Simulation summary

compound & symmetry & case & functional & remark & result \\
\hline
RbScFeN2 & P-4m2 & - & PBEsol & not the ground state; doubtful: it includes the strain energy of another functional's geometry & formation energy per atom -0.52 eV atom⁻¹ \\
ZnCdV2O7 & C2/m & C2 order with 67% unlike pairs & PBEsol & - & density 4.571 g/cm3; mean nearest-neighbor separation 1.789 Å; a-axis lattice constant 10.71 Å; lattice parameter b 8.803 Å; c-axis length 6.652 Å; lattice parameter β (conventional cell) 114.9 ° \\